DFT results

At the PBE level, Ca2AuGe (Amm2) shows a near-Fermi-level density of states (DOS, window half-width ≈ 0.2 eV) of 0.621 states/eV per atom and an average electron speed at the Fermi level of 3.757 10⁵ m/s.
According to rVV10, ScNbZr$_2$H$_6$ (Amm2) (under 1.5 GPa) has a near-Fermi-level density of states (DOS, window half-width ≈ 0.2 eV) of 0.557 states/eV per atom.
At the PBE+SOC level, Sn$_2$CGe (R3m) shows a near-Fermi-level density of states (DOS, window half-width ≈ 0.2 eV) of 0.191 states/eV per atom and an average electron speed at the Fermi level of 4.071 10⁵ m/s.
At the PBE level, D022 HfAl$_3$ (I4/mmm) shows a near-Fermi-level density of states (DOS, window half-width ≈ 0.2 eV) of 0.321 states/eV per atom, an average electron speed at the Fermi level of 6.444 10⁵ m/s, an arithmetic mean of the Voigt and Reuss shear moduli of 83.31 GPa, an E$_{VRH}$ of 198.3 GPa, a c$_{11}$ of 188.4 GPa and a c$_{12}$ of 87.21 GPa.
At the PBEsol level, δ-WN shows a near-Fermi-level density of states (DOS, window half-width ≈ 0.2 eV) of 0.489 states/eV per atom and an average electron speed at the Fermi level of 7.364 10⁵ m/s.
At the vdW-DF-C09 level, Y$_3$Sc$_3$FeSb$_2$ (Amm2) (uniaxial [010] strain of -1%) shows a near-Fermi-level density of states (DOS, window half-width ≈ 0.2 eV) of 0.987 states/eV per atom, an E$_{strain}$ of 0.605 meV per atom and a stress along the uniaxial loading direction (positive for tension) of -0.837 GPa.
At the PW91 level, WRu (P4/mmm) shows a near-Fermi-level density of states (DOS, window half-width ≈ 0.2 eV) of 1.019 states/eV per atom and an average electron speed at the Fermi level of 5.864 10⁵ m/s.
According to PBEsol, PbBi5 (P-62m) (at 4.5 GPa) (remark: doubtful) has a near-Fermi-level density of states (DOS, window half-width ≈ 0.2 eV) of 0.527 states/eV per atom.
At the LDA level, HfTe2 (P-3m1) shows a near-Fermi-level density of states (DOS, window half-width ≈ 0.2 eV) of 0.302 states/eV per atom.
At the rev-vdW-DF2 level, ZrTe$_3$ (P2$_1$/m) shows a near-Fermi-level density of states (DOS, window half-width ≈ 0.2 eV) of 0.343 states/eV per atom.
At the PBEsol level, CeIr$_2$Ga$_2$ (I4/mmm) (remark: doubtful) shows a near-Fermi-level density of states (DOS, window half-width ≈ 0.2 eV) of 1.193 states/eV per atom and a spin polarization ratio near the Fermi energy of 43.06 %.
According to PBEsol, Ba$_2$TaRuO$_6$ (P4/mmm) (uniaxial [100] strain of -2%) has a near-Fermi-level density of states (DOS, window half-width ≈ 0.2 eV) of 0.383 states/eV per atom, a spin polarization ratio near the Fermi energy of -8.01 % and a largest atomic spin magnetic moment of 0.255 μB.
According to PBE, WMo (Cmmm) ((001)-plane biaxial strain: -4.5%) has a near-Fermi-level density of states (DOS, window half-width ≈ 0.2 eV) of 0.556 states/eV per atom, an average electron speed at the Fermi level of 7.778 10⁵ m/s, an E$_{strain}$ of 115.2 meV per atom and a ⟨σ$_∥$⟩ (tension positive) of -27.42 GPa.
According to PBEsol, cubic CaRuO3 (Pm-3m) (on the lattice of SrRuO3) has a near-Fermi-level density of states (DOS, window half-width ≈ 0.2 eV) of 0.477 states/eV per atom, a spin polarization ratio near the Fermi energy of 2.78 % and a largest atomic spin magnetic moment of 1.280 μB.
According to PBE, MoRu$_2$Al (Fm-3m) (under 6 GPa) has a near-Fermi-level density of states (DOS, window half-width ≈ 0.2 eV) of 0.842 states/eV per atom and an average electron speed at the Fermi level of 2.638 10⁵ m/s.
At the PBEsol level, a sheet of NbSSe (+2% biaxial strain in its plane) shows a near-Fermi-level density of states (DOS, window half-width ≈ 0.2 eV) of 0.936 states/eV per atom, an E$_{strain}$ of 10.05 meV per atom and a mean normal membrane stress (tension positive) of 2.545 N/m.
According to LDA, Mn$_2$Ir$_3$Ni$_3$ (P4mm) has a near-Fermi-level density of states (DOS, window half-width ≈ 0.2 eV) of 0.943 states/eV per atom, a spin polarization ratio near the Fermi energy of 19.08 % and a largest atomic spin magnetic moment of 2.563 μB.
According to PBEsol, NbCrB$_7$C (Pm) has a near-Fermi-level density of states (DOS, window half-width ≈ 0.2 eV) of 0.137 states/eV per atom.
At the WC level, ReFe$_3$N (Pm-3m) shows a near-Fermi-level density of states (DOS, window half-width ≈ 0.2 eV) of 1.393 states/eV per atom, a spin polarization ratio near the Fermi energy of 48.17 % and a largest atomic spin magnetic moment of 1.368 μB.
According to WC, Mn$_2$Fe$_2$PtNi$_3$ (Amm2) (uniaxial [100] strain of +1%) has a near-Fermi-level density of states (DOS, window half-width ≈ 0.2 eV) of 0.868 states/eV per atom, a spin polarization ratio near the Fermi energy of -33.45 % and a largest atomic spin magnetic moment of 3.131 μB.
According to PBE, Ti$_4$VCN$_4$ (R3m) ((0001)-plane biaxial strain: +0.75%) has a near-Fermi-level density of states (DOS, window half-width ≈ 0.2 eV) of 0.478 states/eV per atom, an E$_{strain}$ of 1.777 meV per atom and a ⟨σ$_∥$⟩ (tension positive) of 4.082 GPa.
At the LDA level, HfZr$_2$Se$_6$ (P-3m1) shows a near-Fermi-level density of states (DOS, window half-width ≈ 0.2 eV) of 0.318 states/eV per atom.
At the PBE level, AuAgSn$_8$ (C222) ((001)-plane biaxial strain: -1.5%) (remark: doubtful) shows a near-Fermi-level density of states (DOS, window half-width ≈ 0.2 eV) of 0.422 states/eV per atom.
According to PBEsol, VH (Fm-3m) (same cell size and shape as NiH) has a near-Fermi-level density of states (DOS, window half-width ≈ 0.2 eV) of 0.672 states/eV per atom and an average electron speed at the Fermi level of 3.737 10⁵ m/s.
At the PBE level, FeRhAl$_2$ (Fm-3m) (remark: doubtful) shows a near-Fermi-level density of states (DOS, window half-width ≈ 0.2 eV) of 0.618 states/eV per atom.
According to PBEsol, CaSi$_2$ (I4$_1$/amd) has a near-Fermi-level density of states (DOS, window half-width ≈ 0.2 eV) of 0.262 states/eV per atom, a direction-averaged Drude plasma frequency of 4.034 eV, an intraband plasma energy for polarisation parallel to the basal plane of 4.408 eV, a c-axis unscreened plasma energy of 3.158 eV, a product of resistivity and electron mean free path, averaged over directions of 21.70 10⁻¹⁶ Ω m² and a basal-plane ρλ of 18.97 10⁻¹⁶ Ω m².
According to PBEsol, HfRuMoN$_3$ (I4mm) (under 4 GPa) has a near-Fermi-level density of states (DOS, window half-width ≈ 0.2 eV) of 0.774 states/eV per atom.
At the LDA level, Pt2Te2SeS (P3m1) shows a near-Fermi-level density of states (DOS, window half-width ≈ 0.2 eV) of 0.308 states/eV per atom.
At the PBEsol level, MgTiHg6 (P-6m2) shows a near-Fermi-level density of states (DOS, window half-width ≈ 0.2 eV) of 0.657 states/eV per atom.
At the PBEsol level, Cu$_2$MnSnS$_4$ (I-42m) (same cell size and shape as Cu$_2$MnSnSe$_4$) (remark: doubtful) shows a near-Fermi-level density of states (DOS, window half-width ≈ 0.2 eV) of 0.118 states/eV per atom and a spin polarization ratio near the Fermi energy of 21.31 %.
At the r2SCAN level, AlB2-type ScB$_2$ (under 12 GPa) shows a near-Fermi-level density of states (DOS, window half-width ≈ 0.2 eV) of 0.269 states/eV per atom and an average electron speed at the Fermi level of 6.465 10⁵ m/s.
At the PBEsol level, Fe$_3$Co$_3$Mg$_2$C$_2$ (P4mm) shows a near-Fermi-level density of states (DOS, window half-width ≈ 0.2 eV) of 0.721 states/eV per atom, a spin polarization ratio near the Fermi energy of -68.29 % and a largest atomic spin magnetic moment of 1.419 μB.